Simulation summary

Task: estimate the LDA+SOC result for TiAu4 (I4/m) (remark: doubtful: the average over energy may be far from the value at the Fermi level itself, and can even change the other way).
Answer: average DOS within approximately ±0.4 eV of the Fermi level 0.754 states/eV per atom

Task: estimate the GGA-PBEsol result for W substituting for Ti (next to 1 Pd and 13 Ti) in Ti4Pd (I4/mmm) (1 in 20).
Answer: average DOS within approximately ±0.4 eV of the Fermi level 1.208 states/eV per atom

Task: estimate the HSE06 hybrid DFT result for Pd on the Ru site (PdRu) (site 1 of 2) in Ru3Rh2CoAl6 (C2/m) (1 in 6).
Answer: average DOS within approximately ±0.4 eV of the Fermi level 0.177 states/eV per atom

Q: What does optB88-vdW give for Ta2NiAl3 (R-3m)?
A: The average DOS within approximately ±0.4 eV of the Fermi level is 0.566 states/eV per atom.

Task: estimate the GGA-PBEsol result for Sn on the Pd site (SnPd) (site 1 of 4) in keithconnite (Pd20Te7) (1 in 20).
Answer: average DOS within approximately ±0.4 eV of the Fermi level 0.475 states/eV per atom

Task: estimate the r2SCAN meta-GGA result for Ta on the Y site (TaY) in Y2NbIr3 (P63/mmc) (1 in 12).
Answer: average DOS within approximately ±0.4 eV of the Fermi level 0.649 states/eV per atom

Task: estimate the GGA-PBEsol result for Ge3Si7C2 (P3m1).
Answer: average DOS within approximately ±0.4 eV of the Fermi level 0.130 states/eV per atom

Q: What does SCAN+rVV10 give for neutral Ta on the Nb site (TaNb) (site 1 of 2) in Ta4Nb2C3 (P3m1) (36-atom cell)?
A: The average DOS within approximately ±0.4 eV of the Fermi level is 0.283 states/eV per atom.

Q: What does r2SCAN meta-GGA give for Ru7Rh2Pt (P-6m2)?
A: The average DOS within approximately ±0.4 eV of the Fermi level is 0.960 states/eV per atom.

Q: What does DFT-LDA give for P substituting for S in Ti2N2S (P63/mmc) (1 in 6)?
A: The average DOS within approximately ±0.4 eV of the Fermi level is 0.162 states/eV per atom.

Task: estimate the r2SCAN+D3(BJ)-ATM result for a neutral Pd vacancy (site 4 of 4) in Y2TiPd9 (P4/mmm) (24-atom cell).
Answer: average DOS within approximately ±0.4 eV of the Fermi level 0.337 states/eV per atom

Q: What does r2SCAN meta-GGA give for Sb on the As site (SbAs) in Cu3AsSe4 (P-43m) (1 in 8)?
A: The average DOS within approximately ±0.4 eV of the Fermi level is 0.405 states/eV per atom.

Q: What does HSE06 hybrid DFT give for Zr on the Ti site (ZrTi) in MgTi2Nb (P4/mmm) (1 in 16)?
A: The average DOS within approximately ±0.4 eV of the Fermi level is 0.947 states/eV per atom.

Q: What does DFT-LDA give for Cu on the Al site (CuAl) (next to 1 C and 3 N) in Al8C3N4 (R-3m) (1 in 24)?
A: The average DOS within approximately ±0.4 eV of the Fermi level is 0.182 states/eV per atom, the spin polarization near the Fermi level is -25.00 %, the total spin moment m_s of the cell is 1.49 μB and the max. atomic spin moment m_s is 0.441 μB.

Task: estimate the r2SCAN meta-GGA result for the neutral Al self-interstitial (Al_i) in Sr2Pt2GaAl (C2/c) (24-atom cell).
Answer: average DOS within approximately ±0.4 eV of the Fermi level 0.504 states/eV per atom

Q: What does TASK give for B2 CoAl (Pm-3m)?
A: The average DOS within approximately ±0.4 eV of the Fermi level is 0.433 states/eV per atom.

Task: estimate the HSE06 hybrid DFT result for a neutral Cu vacancy (VCu) (site 1 of 3) in Y2AuCu4Ga3 (P-4m2) (30-atom cell).
Answer: average DOS within approximately ±0.4 eV of the Fermi level 0.449 states/eV per atom

Q: What does r2SCAN meta-GGA give for Cd substituting for Ta in L12 TaIr3 (Pm-3m) (1 in 8)?
A: The average DOS within approximately ±0.4 eV of the Fermi level is 0.475 states/eV per atom.

Task: estimate the HSE06 hybrid DFT result for neutral Al on the Ir site (AlIr) (8-fold site) in TaIr5Al4 (P4/mmm) (40-atom cell).
Answer: average DOS within approximately ±0.4 eV of the Fermi level 0.180 states/eV per atom

Q: What does DFT-LDA give for Cd substituting for Ag in La2RuAgC (P4/mmm) (1 in 6)?
A: The average DOS within approximately ±0.4 eV of the Fermi level is 0.559 states/eV per atom.

Task: estimate the DFT-LDA result for γ′-TaCo3.
Answer: average DOS within approximately ±0.4 eV of the Fermi level 1.160 states/eV per atom

Task: estimate the optB88-vdW result for SrPd2GaSi (P4/nmm).
Answer: average DOS within approximately ±0.4 eV of the Fermi level 0.552 states/eV per atom

Q: What does r2SCAN+SOC give for Pt on the Ru site (PtRu) in Ru2Al3 (I4/mmm) (1 in 10)?
A: The average DOS within approximately ±0.4 eV of the Fermi level is 0.213 states/eV per atom.

Task: estimate the HISS result for In4HgTe3 (P2/c).
Answer: average DOS within approximately ±0.4 eV of the Fermi level 0.281 states/eV per atom

Q: What does GGA-PBEsol give for U2Cu2As3O (P4/nmm)?
A: The average DOS within approximately ±0.4 eV of the Fermi level is 1.361 states/eV per atom, the spin polarization near the Fermi level is 81.43 % and the max. atomic spin moment m_s is 1.743 μB.

Task: estimate the r2SCAN meta-GGA result for C on the N site (CN) (next to 4 Ti and 2 W) in Ti2W2N3 (I4/mmm) (1 in 15).
Answer: average DOS within approximately ±0.4 eV of the Fermi level 0.349 states/eV per atom

Q: What does GGA-PBEsol give for a neutral Y vacancy (VY) (next to 2 Al and 2 Se) in Y4AlSe2 (P21/m) (28-atom cell) (remark: doubtful: it relaxed to a cell whose proportions differ from the given one's by over 8%)?
A: The average DOS within approximately ±0.4 eV of the Fermi level is 0.702 states/eV per atom.

Q: What does r2SCAN meta-GGA give for a neutral C vacancy (Vac_C) (site 7 of 8) in HfTa3V4C8 (Pm) (32-atom cell)?
A: The average DOS within approximately ±0.4 eV of the Fermi level is 0.434 states/eV per atom.

Q: What does mBEEF give for a neutral Ti vacancy (VTi) (next to 8 Ti) in Ti3Ag2 (I4/mmm) (25-atom cell)?
A: The average DOS within approximately ±0.4 eV of the Fermi level is 0.923 states/eV per atom.

Task: estimate the rev-vdW-DF2 result for Ti4CoCu3 (I4mm).
Answer: average DOS within approximately ±0.4 eV of the Fermi level 0.931 states/eV per atom

Task: estimate the GGA-PBEsol result for BaSrSb2H2 (P1).
Answer: average DOS within approximately ±0.4 eV of the Fermi level 0.109 states/eV per atom and formation energy referenced to the P1 phases of BaSbH and SrSbH 0.008 meV/atom

Q: What does r2SCAN meta-GGA give for Zr on the Ti site (ZrTi) (8-fold site) in Ti5Si3O (P63/mcm) (10% Zr)?
A: The average DOS within approximately ±0.4 eV of the Fermi level is 0.519 states/eV per atom.